Simulation summary

crystal	symmetry	system	theory	remark	result	experiment
ordered MgSe$_{0.75}$Te$_{0.25}$	P3m1	+0.8% uniaxial strain along [1-100]	HSE06@PBE	-	computed band gap 2.44 eV	-
EuBF4Cl	Pmn21	-	PBE+U	-	magnetic moment 1.00 μB per atom	-
ordered MoSe$_{1.25}$Te$_{0.75}$	P3m1	-	PET-OMat-S+D3(BJ) (machine-learned potential)	-	elastic constant C44 20.65 GPa; Poisson's ratio (Hill average) 0.218	-
willemite-II Si$_3$N$_4$	-	-	PBE0@PBE	-	computed band gap 6.20 eV	Si3N4 (amorphous): band gap 5.0 eV (stoichiometric)
Cu5Hg	P3m1	-	PBE	-	formation energy 0.20 eV per atom	-
TaNbO$_5$ (tantalum niobium oxide)	I4mm	-	PBEsol	-	formation energy -2.65 eV per atom	-
Na1 O2 S1 Ta1	P4/mmm	-	WC	doubtful	hole mass (harmonic mean over directions) 0.470 m_e	-
Si3GeO8	C2	-	PBEsol	-	electron effective mass 0.59 electron masses	-
face-centered cubic Pd	-	-	PBEsol	-	density of states within about 0.2 eV of the Fermi level 2.208 states/eV per atom; mean Fermi velocity 2.962 10⁵ m/s; shear modulus (Hill average) 53.22 GPa; Young's modulus (Hill average) 146.9 GPa; elastic constant C11 245.5 GPa; elastic constant C12 183.7 GPa	shear modulus 48.3 GPa, Young's modulus 123 GPa (fcc), C11 224 GPa (fcc), C12 176.04 GPa (single crystal, 300 K)
SiGe	I-4m2	-	PBEsol	-	density of states within about 0.2 eV of the Fermi level 0.358 states/eV per atom; mean Fermi velocity 13.26 10⁵ m/s	-
ordered Sn$_{0.5}$Ge$_{0.5}$O$_2$	P2$_1$/c	-0.5% biaxial strain in the (001) plane	PBEsol	-	volume 10.7 Å³ per atom	-
Ge1 Se1	-	atomically thin sheet, on the lattice of GeS	PBEsol	-	lowest optical phonon at the zone centre (negative if imaginary) 70.30 cm⁻¹	-
Hf1 Pt1 S2 Se2	P2/m	+3.38% shear strain between [001] and [010]	MACE-MPA-0+D3(BJ) (machine-learned potential)	-	energy relative to the unstrained cell 1.868 meV/atom; shear stress 0.816 GPa	-
Ge5 Si5 Sn2	P3m1	+3% uniaxial strain along [11-20], other dimensions held	LDA	-	energy relative to the unstrained cell 8.392 meV/atom; uniaxial stress, positive in tension 3.992 GPa	-
intermetallic AuCu$_3$In$_2$	P-6m2	-	PBEsol	-	formation energy 0.06 eV per atom	-
InSe	-	sheet	PBE	-	ionization energy 5.39 eV	-
InSc2N3	C2/m	-	PBE	-	density 4.869 g/cm³; mean distance to the nearest neighbour 2.152 Å; lattice constant a 11.25 Å; lattice constant b 3.747 Å; lattice constant c 7.987 Å; β of the conventional cell 90.33 °	-
GaAl$_2$P$_3$ (gallium aluminum phosphide)	I-4m2	-1% biaxial strain in the (100) plane	PBEsol	-	electron effective mass 0.33 electron masses	-
Hg1 S2 Se1 Zn2	Cm	-	LDA	-	bulk modulus 75 GPa	-
Hf$_2$Zr$_5$N$_7$ (hafnium zirconium nitride)	C2/m	-	PET-OMat-S (machine-learned potential)	-	formation energy -1.82 eV per atom	-
Mo2 Se5 Te3 W2	P3m1	-2% uniaxial strain along [11-20]	rev-vdW-DF2	-	lattice constant a 3.381 Å; lattice constant c 27.00 Å; density 8.411 g/cm³; mean distance to the nearest neighbour 2.586 Å; shortest distance from Te to its first shell of neighbours 2.708 Å; longest distance from Te to its first shell of neighbours 2.727 Å	-
Mo4S7Se	P3m1	-3% biaxial strain in the (0001) plane	PBE+D3(BJ)	-	volume 16.7 Å³ per atom	-
Ge1 O6 Pb1 W1	P2	at 2 GPa	PBEsol	-	computed smallest direct gap 3.193 eV	-
Al1 B3 N4	P-43m	-	rSCAN	-	formation energy -1.15 eV per atom	-
Ge1 Mo1 Si1	I4mm	-	PBE	-	formation energy -0.29 eV per atom	-
Pb1 S1 Se3 V1	P3m1	on the lattice of VSnSSe3	PBE+D3(BJ)	-	mean distance to the nearest neighbour 2.607 Å; mean distance from the Pb site to its 6 nearest neighbours 2.702 Å	-
As1 Lu1 O6 Pb2	P4/mmm	-	PBEsol	-	volume 13.4 Å³ per atom	-
ordered AlP$_{0.5}$As$_{0.5}$	R-3m	-	LDA	-	density of states within about 0.2 eV of the Fermi level 0.325 states/eV per atom; mean Fermi velocity 7.164 10⁵ m/s	-
Cs2MgH2F2	I4/mmm	+1.5% uniaxial strain along [001]	PBEsol	-	energy relative to the unstrained cell 0.185 meV/atom; uniaxial stress, positive in tension 0.422 GPa	-
ordered Ta$_{1.5}$Nb$_{0.5}$C	Pm	-	SCAN	doubtful: it includes the strain energy of another functional's geometry	energy relative to the P2/m order -1.084 meV/atom	-
intermetallic MoCo	P4/mmm	-	PBE	-	lattice constant a 2.642 Å; lattice constant c 11.49 Å; density 9.626 g/cm³; mean distance to the nearest neighbour 2.538 Å; shortest distance from Mo to another atom 2.613 Å	-
I2 Mg1 O6	P2$_1$	+2.25% shear strain between [010] and [001]	PBE	doubtful: the k-points may have missed a band edge, or a crossing of bands	electron effective mass 2.48 electron masses	-